r2SCAN on r2SCAN+rVV10 geometries gives an F atom (in F2S; bonded to S; F-S 1.54 Å) of reacted SF6 (split into F2S (on N) and 4 × F (on Si)) on bare β-Si3N4(0001) (coverage 0.67 per nm²) (remark: the surface is metastable, as it has a lower form; other products may be lower) an initial-state Bader charge of F (no core hole) of -0.70 e, a net Bader charge of the core-ionized fluorine atom, core-hole charge included of 0.02 e and a ΔN_Bader of the adsorbate (core-hole state minus ground state, overestimates charge transfer) of 0.50.